Simulation summary

According to LDA, O4 Ta1 V1 (Cmmm, orthorhombic) (biaxially strained by -1% in the (100) plane) has a density of states within about 0.2 eV of the Fermi level of 0.572 states/eV per atom, a spin polarisation near the Fermi level of 88.01 % and a largest spin moment on one atom of 1.661 μB.
At the LAK level, Bi1 Ga1 Pd4 Y4 (P4/m, tetragonal) (remark: doubtful) shows a density of states within about 0.2 eV of the Fermi level of 0.522 states/eV per atom.